First-principles data

wurtzite AlSb (space group P63mc)
functional: PBEsol0
theoretical smallest direct gap: 2.130 eV
observed: AlSb (phase not stated): smallest direct gap 2.3 eV (0 K, at zone centre)

cubic Cu<sub>3</sub>Ru (space group Fm-3m)
functional: DFT-LDA
density of states within about 0.2 eV of the Fermi level: 1.188 states/eV per atom
spin polarisation near the Fermi level: -63.80 %
largest spin moment on one atom: 0.816 μB

monoclinic Ge<sub>2</sub>STe (space group Pm), under +4.5% shear between [001] and [010]
functional: GGA-PBEsol
energy relative to the unstrained cell: 1.549 meV/atom
shear stress: 0.449 GPa

monoclinic VBiCs<sub>2</sub>O<sub>4</sub> (space group C2)
functional: PET-OMat-S+D3(BJ) (machine-learned potential)
bulk modulus: 23 GPa

HfZrSe4, sheet
functional: GGA-PBE
remark: doubtful
mean electron mass: 0.30 electron masses

BaCaTi2O6 (space group P4/mmm), at 8 GPa
functional: GLLB-SC
theoretical smallest direct gap: 4.195 eV

tetragonal Rb<sub>5</sub>Br<sub>4</sub>I (space group P4/mmm), at 1.5 GPa
functional: HSE06@PBE
theoretical band gap: 4.58 eV

monoclinic Bi<sub>2</sub>Na<sub>2</sub>S<sub>3</sub>Te (space group Cm)
functional: GLLB-SC
hole mass (harmonic mean over directions): 0.798 m_e

InSc4Al2N7 (space group I4mm)
functional: PET-MAD-S 1.6 (machine-learned potential)
energy of formation: -1.57 eV per atom

trigonal CuCdS<sub>2</sub> (space group P3m1)
functional: GGA-PBEsol
density of states within about 0.2 eV of the Fermi level: 0.538 states/eV per atom
mean Fermi velocity: 3.624 10⁵ m/s

orthorhombic Pt<sub>2</sub>Pd<sub>2</sub>GeSn (space group Pmmm)
functional: DFT-LDA
density of states within about 0.2 eV of the Fermi level: 0.273 states/eV per atom

trigonal Ca<sub>2</sub>BrI<sub>3</sub> (space group P3m1)
functional: SevenNet-l3i5+D3(BJ) (machine-learned potential)
elastic constant C44: 4.37 GPa
Poisson's ratio (Hill average): 0.298